5 MoOCl₄ (g) + 32 SiHCl₃ (g) → Mo₅Si₃ (s) + 29 SiCl₄ (g) + 11 H₂ (g) + 5 H₂O (g) was studied in optB88-vdW//rev-vdW-DF2 (remark: this method missed its lab check, putting depositions too far uphill), where its electronic reaction energy equals -11.82 eV, its reaction free energy with each gas at 1 bar (200 °C) equals -13.34 eV, its reaction free energy with each gas at 1 bar (300 °C) equals -13.71 eV and its reaction free energy with each gas at 1 bar (400 °C) equals -14.07 eV.